Calculated properties

BiSbSTe2, atomically thin sheet, bilayer, parallel stacking, Te over Te; PBE+D3(BJ) (remark: doubtful); ionization energy 5.90 eV
NaAgCl2 (P4/nmm), superlattice with 4/4 periodicity; DFT (PBE); electron effective mass m* 0.46 m_e
FeBr2, sheet, two layers, parallel, Br over Fe; r²SCAN+rVV10; N(E) within ~0.2 eV of E_F 0.838 states/eV per atom; spin polarization ratio near the Fermi energy -100 %; maximum local spin moment 3.579 μ_B; binding energy per unit area between the two layers 0.208 J/m2
Hf3ZrSiCN2 (Pm), superlattice with 1/1 periodicity; PET-MAD-S 1.6 (machine-learned potential); bulk elastic modulus 195 GPa
TaMoAs2 (P21/m); DFT (PBE); N(E) within ~0.4 eV of E_F 0.557 states/eV per atom
PtSSe, atomically thin sheet, bilayer, 0° twist, Se atop S; PBE+D3(BJ) (remark: doubtful); electron affinity χ 5.39 eV
ZnCdTi2C2Se2 (Pmm2), 1 + 1 superlattice; PET-MAD-S 1.6 (machine-learned potential); mean atomic volume 18.5 Å^3/atom
Nb2MoWS2Se6 (Pmm2), 1 + 1 superlattice; r²SCAN+rVV10; average bond length from Mo to its 6 closest atoms 2.540 angstrom
Bi2Te3, atomically thin sheet, bilayer, one layer rotated by 180°, Te directly above Bi; SevenNet-0+D3(BJ) (machine-learned potential); binding energy per unit area between the two layers 0.388 J/m2
ordered GaSe0.5S0.5, atomically thin sheet; HSE06@PBE; calculated band gap 3.13 eV
NiV2 (Fm-3m); DFT (PBEsol); E_f 0.50 eV atom⁻¹
Li4Ag2BiSb (P-4m2), 1 + 1 superlattice; DFT (PBEsol); mean atomic volume 18.3 Å^3/atom
CdI2, atomically thin sheet, two monolayers stacked with a 180° twist, iodine above deeper-lying iodine; PBE+D3(BJ); binding energy per unit area between the two layers 0.213 J/m2
ScInN2 (P3m1), 3 + 3 superlattice; DFT (PBE); hole conductivity effective mass (directional harmonic mean) 0.531 m_e
Ca3Pb (Pm-3m); DFT (r2SCAN); E_f -0.49 eV atom⁻¹
M-type LuTaO4; DFT (PBE); a-axis length 6.939 angstrom; unit-cell parameter b 10.88 angstrom; c-axis length 5.050 angstrom; density 9.700 g/cm³; ⟨d_NN⟩ 1.968 angstrom; conventional unit cell angle β 131.1 degrees [experiment: LuTaO4 (phase not stated): density = 9.75 g/cm³]
YAgMg (P63/mmc); DFT (PBE); N(E) within ~0.4 eV of E_F 0.791 states/eV per atom
ordered Hf0.25Zr0.75C (Cmmm); DFT (r2SCAN); mean atomic volume 12.9 Å^3/atom
Sn2Ge2SSe3 (Pm), 4 + 4 superlattice; rev-vdW-DF2; E_f -0.38 eV atom⁻¹
TaS2, atomically thin sheet, bilayer, parallel stacking, S over S; DFT (PBEsol); N(E) within ~0.2 eV of E_F 0.746 states/eV per atom
TiPtSi (F-43m); DFT (LDA); hole conductivity effective mass (directional harmonic mean) 0.753 m_e
Zn4Se2TeS (Pm), 2 + 2 superlattice; DFT (PBEsol); hole conductivity effective mass (directional harmonic mean) 0.275 m_e
Sr2SeSO6 (P-1), 2 + 2 superlattice; MACE-MPA-0 (machine-learned potential); E_f -2.19 eV atom⁻¹
PdNiTe4 (P2/m); DFT (PBEsol); average bond length from Te to its 3 closest atoms 2.645 angstrom